DFT results

When amorphous Si0.34C0.28N0.29H0.09 (2.686 g/cc) is calculated with r2SCAN+rVV10 (remark: a learned potential made the glass), the modulus of elasticity is 235 GPa, the mean coordination number ⟨r⟩ is 3.51, the mean bond length ⟨d⟩ is 1.760 Å, the energy of formation ΔE_f is -0.356 eV per atom and the hydrostatic pressure is -2.5 GPa. We ran r2SCAN+rVV10 on amorphous Si88H7C5 at 2.274 g/cm³ (remark: a learned potential made the glass) and found that its modulus of elasticity is 112 GPa, its mean coordination number ⟨r⟩ is 3.95, its mean bond length ⟨d⟩ is 2.320 Å, its energy of formation ΔE_f is 0.271 eV per atom and its hydrostatic pressure is -0.15 GPa. We ran r2SCAN+rVV10 on amorphous B79N21 (2.943 g/cc) (remark: a learned potential made the glass) and found that its modulus of elasticity is 531 GPa, its mean coordination number ⟨r⟩ is 5.10, its mean bond length ⟨d⟩ is 1.690 Å, its energy of formation ΔE_f is -0.147 eV per atom and its hydrostatic pressure is 15 GPa. When amorphous Si44N32C24 at 2.489 g/cm³ is calculated with r2SCAN+rVV10 (remark: a learned potential made the glass), the modulus of elasticity is 197 GPa, the mean coordination number ⟨r⟩ is 3.62, the mean bond length ⟨d⟩ is 1.858 Å, the energy of formation ΔE_f is -0.339 eV per atom and the hydrostatic pressure is -8.4 GPa. When amorphous C69N13Si11O7 at 3.003 g/cm³ is calculated with r2SCAN+rVV10 (remark: a learned potential made the glass), the modulus of elasticity is 384 GPa, the mean coordination number ⟨r⟩ is 3.30, the mean bond length ⟨d⟩ is 1.541 Å, the energy of formation ΔE_f is 0.0598 eV per atom and the hydrostatic pressure is 11 GPa. We ran r2SCAN+rVV10 on amorphous Si0.23B0.29N0.25H0.23 (1.845 g/cc) (remark: a learned potential made the glass) and found that its modulus of elasticity is 81.8 GPa, its mean bond length ⟨d⟩ is 1.768 Å, its energy of formation ΔE_f is -0.411 eV per atom and its hydrostatic pressure is 0.77 GPa. When amorphous Si0.16C0.5H0.34 (2.089 g/cc) is calculated with r2SCAN+rVV10 (remark: a learned potential made the glass), the modulus of elasticity is 139 GPa, the mean coordination number ⟨r⟩ is 3.63, the mean bond length ⟨d⟩ is 1.726 Å, the energy of formation ΔE_f is 0.174 eV per atom and the hydrostatic pressure is 3.0 GPa. When amorphous Si64C17N14O5 at 2.610 g/cm³ is calculated with r2SCAN+rVV10 (remark: a learned potential made the glass), the modulus of elasticity is 175 GPa, the mean bond length ⟨d⟩ is 2.039 Å, the energy of formation ΔE_f is -0.247 eV per atom and the hydrostatic pressure is -3.4 GPa. When amorphous Si0.16C0.19N0.19H0.46 (2.054 g/cc) is calculated with r2SCAN+rVV10 (remark: a learned potential made the glass), the modulus of elasticity is 108 GPa, the mean coordination number ⟨r⟩ is 3.59, the mean bond length ⟨d⟩ is 1.733 Å, the energy of formation ΔE_f is -0.406 eV per atom and the hydrostatic pressure is 1.7 GPa. We ran r2SCAN+rVV10 on amorphous C6Si94 (2.259 g/cc) (remark: a learned potential made the glass) and found that its modulus of elasticity is 116 GPa, its mean bond length ⟨d⟩ is 2.329 Å, its energy of formation ΔE_f is 0.293 eV per atom and its hydrostatic pressure is -2.7 GPa. We ran r2SCAN+rVV10 on amorphous Si0.23C0.29N0.25H0.23 (2.001 g/cc) (remark: a learned potential made the glass) and found that its modulus of elasticity is 104 GPa, its mean coordination number ⟨r⟩ is 3.31, its mean bond length ⟨d⟩ is 1.705 Å, its energy of formation ΔE_f is -0.265 eV per atom and its hydrostatic pressure is -2.2 GPa. We ran r2SCAN+rVV10 on amorphous B14N32Si54 (2.253 g/cc) (remark: a learned potential made the glass) and found that its modulus of elasticity is 128 GPa, its mean bond length ⟨d⟩ is 1.970 Å, its energy of formation ΔE_f is -0.393 eV per atom and its hydrostatic pressure is -3.0 GPa. When amorphous Si0.6H0.4 (2.001 g/cc) is calculated with r2SCAN+rVV10 (remark: a learned potential made the glass), the modulus of elasticity is 69.7 GPa, the mean coordination number ⟨r⟩ is 3.98, the mean bond length ⟨d⟩ is 2.333 Å, the energy of formation ΔE_f is 0.196 eV per atom and the hydrostatic pressure is 3.0 GPa. When amorphous Si0.18B0.49C0.16H0.17 (2.239 g/cc) is calculated with r2SCAN+rVV10 (remark: a learned potential made the glass), the modulus of elasticity is 194 GPa, the mean coordination number ⟨r⟩ is 4.86, the mean bond length ⟨d⟩ is 1.839 Å, the energy of formation ΔE_f is 0.200 eV per atom and the hydrostatic pressure is 0.069 GPa. We ran r2SCAN+rVV10 on amorphous B2O3-Na2O (molar ratio 65:35) (remark: a learned potential made the glass) and found that its modulus of elasticity is 35.1 GPa, its mean bond length ⟨d⟩ is 1.882 Å and its energy of formation ΔE_f is -2.45 eV per atom. When amorphous C0.72H0.28 (1.817 g/cc) is calculated with r2SCAN+rVV10 (remark: a learned potential made the glass), the modulus of elasticity is 128 GPa, the mean coordination number ⟨r⟩ is 3.17, the mean bond length ⟨d⟩ is 1.435 Å, the energy of formation ΔE_f is 0.266 eV per atom and the hydrostatic pressure is 1.2 GPa. We ran r2SCAN+rVV10 on amorphous B7N34Si59 (2.603 g/cc) (remark: a learned potential made the glass) and found that its modulus of elasticity is 165 GPa, its mean coordination number ⟨r⟩ is 3.57, its mean bond length ⟨d⟩ is 1.973 Å, its energy of formation ΔE_f is -0.464 eV per atom and its hydrostatic pressure is 0.22 GPa. We ran r2SCAN+rVV10 on amorphous C18N23Si59 (2.785 g/cc) (remark: a learned potential made the glass) and found that its modulus of elasticity is 210 GPa, its mean bond length ⟨d⟩ is 1.971 Å, its energy of formation ΔE_f is -0.244 eV per atom and its hydrostatic pressure is -3.4 GPa. We ran r2SCAN+rVV10 on amorphous B0.74N0.08H0.18 (2.158 g/cc) (remark: a learned potential made the glass) and found that its modulus of elasticity is 258 GPa, its mean coordination number ⟨r⟩ is 5.58, its mean bond length ⟨d⟩ is 1.757 Å, its energy of formation ΔE_f is -0.0122 eV per atom and its hydrostatic pressure is 1.7 GPa. When amorphous C75H10Si10O5 (3.112 g/cc) is calculated with r2SCAN+rVV10 (remark: a learned potential made the glass), the modulus of elasticity is 500 GPa, the mean coordination number ⟨r⟩ is 3.68, the mean bond length ⟨d⟩ is 1.603 Å, the energy of formation ΔE_f is 0.300 eV per atom and the hydrostatic pressure is 17 GPa. We ran r2SCAN+rVV10 on amorphous B55N23H22 at 2.413 g/cm³ (remark: a learned potential made the glass) and found that its modulus of elasticity is 327 GPa, its mean coordination number ⟨r⟩ is 4.57, its mean bond length ⟨d⟩ is 1.655 Å, its energy of formation ΔE_f is -0.341 eV per atom and its hydrostatic pressure is 9.3 GPa. We ran r2SCAN+rVV10 on amorphous Si51H23N16C10 at 2.206 g/cm³ (remark: a learned potential made the glass) and found that its modulus of elasticity is 112 GPa, its mean bond length ⟨d⟩ is 2.049 Å, its energy of formation ΔE_f is -0.164 eV per atom and its hydrostatic pressure is -1.0 GPa. When amorphous Si91N9 at 2.351 g/cm³ is calculated with r2SCAN+rVV10 (remark: a learned potential made the glass), the modulus of elasticity is 120 GPa, the mean bond length ⟨d⟩ is 2.285 Å, the energy of formation ΔE_f is 0.124 eV per atom and the hydrostatic pressure is -1.1 GPa. We ran r2SCAN+rVV10 on amorphous Si0.29B0.42N0.13H0.16 (2.162 g/cc) (remark: a learned potential made the glass) and found that its modulus of elasticity is 144 GPa, its mean coordination number ⟨r⟩ is 4.48, its mean bond length ⟨d⟩ is 1.893 Å, its energy of formation ΔE_f is -0.0583 eV per atom and its hydrostatic pressure is -1.0 GPa. We ran r2SCAN+rVV10 on amorphous Si53N39O8 (2.788 g/cc) (remark: a learned potential made the glass) and found that its modulus of elasticity is 203 GPa, its mean coordination number ⟨r⟩ is 3.46, its mean bond length ⟨d⟩ is 1.880 Å, its energy of formation ΔE_f is -0.980 eV per atom and its hydrostatic pressure is -1.8 GPa. When amorphous Si63H37 at 2.173 g/cm³ is calculated with r2SCAN+rVV10 (remark: a learned potential made the glass), the modulus of elasticity is 83.5 GPa, the mean coordination number ⟨r⟩ is 4.01, the mean bond length ⟨d⟩ is 2.312 Å, the energy of formation ΔE_f is 0.214 eV per atom and the hydrostatic pressure is 6.3 GPa. We ran r2SCAN+rVV10 on amorphous Si0.67H0.33 (1.836 g/cc) (remark: a learned potential made the glass) and found that its modulus of elasticity is 57.8 GPa, its mean coordination number ⟨r⟩ is 3.99, its mean bond length ⟨d⟩ is 2.356 Å, its energy of formation ΔE_f is 0.184 eV per atom and its hydrostatic pressure is -0.27 GPa. We ran r2SCAN+rVV10 on amorphous B0.16C0.65N0.05H0.14 (2.111 g/cc) (remark: a learned potential made the glass) and found that its modulus of elasticity is 215 GPa, its mean coordination number ⟨r⟩ is 3.24, its mean bond length ⟨d⟩ is 1.485 Å, its energy of formation ΔE_f is 0.251 eV per atom and its hydrostatic pressure is 1.4 GPa. We ran r2SCAN+rVV10 on amorphous Si46N28B15C11 at 2.865 g/cm³ (remark: a learned potential made the glass) and found that its modulus of elasticity is 239 GPa, its mean coordination number ⟨r⟩ is 3.73, its mean bond length ⟨d⟩ is 1.870 Å, its energy of formation ΔE_f is -0.358 eV per atom and its hydrostatic pressure is 2.4 GPa. When amorphous B71N29 (2.458 g/cc) is calculated with r2SCAN+rVV10 (remark: a learned potential made the glass), the modulus of elasticity is 323 GPa, the mean coordination number ⟨r⟩ is 4.23, the mean bond length ⟨d⟩ is 1.640 Å, the energy of formation ΔE_f is -0.386 eV per atom and the hydrostatic pressure is 1.5 GPa. When amorphous Si59C21H20 at 2.345 g/cm³ is calculated with r2SCAN+rVV10 (remark: a learned potential made the glass), the modulus of elasticity is 127 GPa, the mean bond length ⟨d⟩ is 2.126 Å, the energy of formation ΔE_f is 0.191 eV per atom and the hydrostatic pressure is 0.64 GPa. When amorphous Si47N26C16H11 at 2.764 g/cm³ is calculated with r2SCAN+rVV10 (remark: a learned potential made the glass), the modulus of elasticity is 220 GPa, the mean bond length ⟨d⟩ is 1.886 Å, the energy of formation ΔE_f is -0.397 eV per atom and the hydrostatic pressure is -0.87 GPa.